Ti$_6$V$_6$MnCu$_2$ in Fmmm / HSE06 (remark: doubtful: it includes the strain energy of another functional's geometry) / energy relative to the composition-weighted average of Ti$_2$V$_2$Mn and Ti$_2$V$_2$Cu in their I4/mmm forms 18.82 meV/atom